DFT results

compound & symmetry & theory & volume per atom [Å3/atom] \\
\hline
La4ZrSi2O12 & R-3 & MACE-MPA-0 (machine-learned potential) & 12 \\
Cd4HgSSe4 & R3m & PET-OMat-S (machine-learned potential) & 29 \\